Formula  Space group  System  Theory  Result
SrLa4Pt4  -  (100) film, about 10 Å thick (on the ordered crystal's own axes), with Sc for the outermost La  PBEsol  average nearest-neighbour interatomic distance 2.735 Å; vertical distance between the top and bottom atoms 8.040 Å; distance from a substituted site to the nearest host atom in the film 2.553 Å
La2ScInO6  P21/c  (010) surface, 11.3 Å film  PBEsol  average nearest-neighbour interatomic distance 2.137 Å; film thickness (nucleus to nucleus) 10.19 Å; minimum interatomic distance 1.967 Å
TlPbBr3  Cmcm, orthorhombic  (100) facet, d_slab = 8.7 Å  HSE06  average nearest-neighbour interatomic distance 2.918 Å; film thickness (nucleus to nucleus) 7.226 Å; minimum interatomic distance 2.769 Å
InSb3S6  Cmc21, orthorhombic  isolated sheet, 2 ML  HSE06+D3  average nearest-neighbour interatomic distance 2.447 Å; vertical distance between the top and bottom atoms 13.18 Å; average layer-to-layer distance 7.104 Å
Mg2ZrRh  I4/mmm, tetragonal  (100) facet, d_slab = 6.4 Å  r2SCAN  average nearest-neighbour interatomic distance 2.764 Å; film thickness (nucleus to nucleus) 4.869 Å; minimum interatomic distance 2.610 Å
LaCoNiP2  -  (100)-oriented film, ~8 Å thick, outermost La replaced by Y  PBEsol  average nearest-neighbour interatomic distance 2.337 Å; vertical distance between the top and bottom atoms 5.955 Å; distance from a substituted site to the nearest host atom in the film 2.922 Å
RbKSc2As2O  I4mm  (100) surface, 4.3 Å film  r2SCAN  average nearest-neighbour interatomic distance 2.580 Å; film thickness (nucleus to nucleus) 4.094 Å; minimum interatomic distance 2.013 Å
CaZn  Pm-3m, cubic  (110) facet, d_slab = 10.2 Å  r2SCAN  average nearest-neighbour interatomic distance 3.024 Å; film thickness (nucleus to nucleus) 7.980 Å; minimum interatomic distance 3.007 Å
Pb3Sn2SeTe4  I4/mmm, tetragonal  (110) facet, d_slab = 12.6 Å  HSE06  average nearest-neighbour interatomic distance 2.957 Å; film thickness (nucleus to nucleus) 9.856 Å; minimum interatomic distance 2.812 Å
Rh4CoNi4  I4/mmm, tetragonal  (110) facet, d_slab = 10.8 Å  PBEsol  average nearest-neighbour interatomic distance 2.464 Å; film thickness (nucleus to nucleus) 8.958 Å; minimum interatomic distance 2.416 Å
Bi2O3  Pbcn, orthorhombic  (010) facet, d_slab = 7.8 Å  HSE06  average nearest-neighbour interatomic distance 2.099 Å; film thickness (nucleus to nucleus) 7.608 Å; minimum interatomic distance 2.046 Å
Mg3Ir2Ag  P4/mmm, tetragonal  (110) facet, d_slab = 6.7 Å  r2SCAN  average nearest-neighbour interatomic distance 2.658 Å; film thickness (nucleus to nucleus) 4.711 Å; minimum interatomic distance 2.556 Å
Pb6S2SeTe3  C2/m, monoclinic  (010) facet, d_slab = 6.6 Å  r2SCAN  average nearest-neighbour interatomic distance 2.921 Å; film thickness (nucleus to nucleus) 4.746 Å; minimum interatomic distance 2.748 Å
Co7Ni2  P-31m, trigonal  (10-10) facet, d_slab = 11.0 Å  r2SCAN  average nearest-neighbour interatomic distance 2.394 Å; film thickness (nucleus to nucleus) 9.708 Å; minimum interatomic distance 2.336 Å
CdPSe2S  C2/m, monoclinic  isolated sheet, 2 ML  HSE06+D3  average nearest-neighbour interatomic distance 2.231 Å; vertical distance between the top and bottom atoms 10.46 Å; average layer-to-layer distance 6.882 Å
In3BiSe  P21/m  (010) surface, 8.9 Å film  PBEsol  average nearest-neighbour interatomic distance 2.826 Å; film thickness (nucleus to nucleus) 8.236 Å; minimum interatomic distance 2.695 Å